First-principles data

crystal & space group & system & method & result \\
\hline
ScTiCu4 & P4/mmm & - & r²SCAN & universal elastic anisotropy index 3.1 \\
Ca3Cu2Zn2As4 & P-3m1 & vanadium incorporated on the Zn sublattice & DD-RSH-CAM & (0/-) CTL above the VBM 0.71 eV; (0/-) CTL below the CBM 0.06 eV \\